First-principles data

SnZrHf2S8 (C2/m) / r2SCAN+rVV10 / volume 22.8 Å³/atom
Zn2Ag3 (C2/m) / r2SCAN meta-GGA / volume 15.9 Å³/atom
HgAg2GeS2Se2 (Fmm2) / DFT (PBEsol) / volume 24.1 Å³/atom
ScInBiO2 (I4mm) / rMS-RPBEl / volume 18.8 Å³/atom